Calculated properties

PBE0-D3(BJ)/SMD//B3LYP-D4 run on wet-etch step in which H3PO4 in water breaks the Si-N bond of the SiCN cluster model Si(CH3)(NH2)2-NHSiH3, 3 further explicit waters, etchant at 1 mol/L, an alternative to the lowest path found, associative path (remark: this method missed its lab check; ωB97M-V's Si-N barriers are far below those from measured etch rates) finished: Gibbs energy of activation at 25 °C taken as the largest increase from the reactants or any preceding minimum = 60.4 kJ/mol
ωB97M-V//ωB97X-D3(BJ) run on gaseous BH2, name: boron dihydride (remark: a ground state's spin is unsure) finished: energy of the optimised anion relative to the vertically formed anion = 0.00 eV
DFT-HSE06 run on sinoite (disilicon dinitride oxide), point defect Al_Si, charge 0, spin 1/2, about C1 symmetry, nucleus: O with 1 Si at 1.59 Å and 1 Al at 1.69 Å, 2.88 Å from the atom with the most spin finished: isotropic ¹⁷O hyperfine constant A_iso = 0.23 MHz, anisotropic part b of the ¹⁷O hyperfine interaction (A∥ = a_iso + 2b) = -2.83 MHz, ¹⁷O quadrupole coupling constant = -3.33 MHz, electric field gradient asymmetry parameter = 0.04, spin-up minus spin-down electron count in the atom's Voronoi cell = 0.014 electrons, PAW-sphere p spin population of the atom = 0.013 electrons
r2SCAN+rVV10 run on rutile TiO2 with 2 P for Ti and 2 N for O in 8 formula units, lowest arrangement found, stress-free, space group C2, the ideal rutile cell's axes a ≤ b (remark: this method missed its lab check; the rutile cell is partly reconstructed; the cell is polar, so this may be a frozen ferroelectric's response; undoped rutile TiO2 comes out much too soft) finished: wavenumber of the soft transverse optical phonon polarised along a = 330 cm-1, b-axis soft-mode frequency = 330 cm-1, polar soft-mode frequency ωSM along c = 137 cm-1, soft-mode fraction of the ionic dielectric constant along a = 0.16, fraction of the b-axis ionic permittivity due to the soft mode = 0.16, soft-mode share of the c-axis lattice permittivity = 0.31
DFT-HSE06 run on A-lanthanum oxide, point defect V_O, charge +1, spin 1/2, on the O site with 6 La at a mean 2.73 Å, about D3d symmetry, nucleus: O with 6 La at 2.69 to 2.76 Å, 5.11 Å from the atom with the most spin, mean of 2 alike finished: isotropic ¹⁷O hyperfine constant A_iso = -0.52 MHz, anisotropic part b of the ¹⁷O hyperfine interaction (A∥ = a_iso + 2b) = -0.07 MHz, ¹⁷O quadrupole coupling constant = 0.60 MHz, electric field gradient asymmetry parameter = 0.00, spin-up minus spin-down electron count in the atom's Voronoi cell = 0.000 electrons
CCSD(T)//ωB97X-D3(BJ) run on gas-phase dissociative electron attachment e⁻ + InCl(OiPr) → In(OiPr) + Cl⁻ (remark: not checked against measurements) finished: thermochemical threshold Eth(0 K) = -1.57 eV
r2SCAN-D4/SMD//B3LYP-D4 run on aqueous reaction of H3PO4 with Hf(OH)3-NHHf(OH)3 (a model cluster for the oxidised surface of hafnium nitride) that breaks the Hf–N bond, 3 further explicit waters, etchant at 1 mol/L, an alternative to the lowest path found, a path on which the metal first binds the new group (remark: this method missed its lab check; rough, as a constrained structure stands in for a saddle; the metal has fewer neighbors than in many solids, so may react far more easily than its film; the metal may hold too few waters; ωB97M-V's barriers on metals are below measured ones; forms with a further bridge, which can be much lower, were left out) finished: Gibbs energy of activation at 25 °C taken as the largest increase from the reactants or any preceding minimum = 65.5 kJ/mol
optB88-vdW//rev-vdW-DF2 run on *CH2C(C)C(CH3)CO → *CHC(C)C(CH3)CO + *H over Ru(10-15) (remark: the same calculation in rev-vdW-DF2 missed its lab check; the barrier may be far too high, as the path may not begin at the reactant's lowest pose) finished: Ea from the adsorbed reactant = 0.88 eV
r2SCAN-D4//ωB97X-D3(BJ) run on gas-phase dissociative ionization e⁻ + WCp(CO) → W(CO) + Cp⁺ + 2 e⁻ (remark: not checked against measurements; a ground state's spin is unsure) finished: thermochemical threshold Eth(0 K) = 12.61 eV
ωB97X-D3(BJ) run on gaseous CrO2H(OiPr)⁻, doublet, anion of: hydrido(isopropoxo)dioxochromium finished: shortest Cr–O bond length (central atom to ligand) = 1.590 Å, largest Cr–O separation between centre and ligand = 1.839 Å, distance between the central Cr atom and a coordinating H atom = 1.587 Å, smallest hydrogen–chromium–oxygen angle = 99 °, maximum bond angle θ(H-Cr-O) = 103 °, smallest O–Cr–O valence angle = 112 °
scalar-relativistic MP2 run on single gas-phase pair of neutral Ti and In atoms, lowest electronic state found, relative to the separate atoms (remark: not checked against measurements) finished: interaction energy at a separation of 1.3 Å = 45.42 eV, interaction energy at a separation of 1.4 Å = 30.80 eV, interaction energy at a separation of 1.5 Å = 21.01 eV, interaction energy at a separation of 1.6 Å = 14.79 eV, interaction energy at a separation of 1.8 Å = 6.603 eV, interaction energy at a separation of 2 Å = 2.560 eV
r2SCAN-D4//ωB97X-D3(BJ) run on cleavage of the WHF–F bond in gas-phase WHF2 (remark: not checked against measurements; a ground state's spin is unsure) finished: energy required to break the bond at T = 0 K = 5.90 eV